First-principles data

The (0001) surface plane of D019 Fe3Ga was studied in r2SCAN meta-GGA, where its surface energy equals 1.87 J/m².
Within r2SCAN meta-GGA, MnCo20Al2B7 in Fm-3m, No. 225 is found to have an E_f of -0.18 eV/atom.
Co2FeRuS5 in I-4, No. 82 was studied in r2SCAN+rVV10, where its E_f equals -0.48 eV/atom.
ordered Ta0.5Nb0.5GeAs3 in C2/m, No. 12 was studied in r2SCAN+rVV10, where its cell volume per atom equals 20.3 Å³ per atom.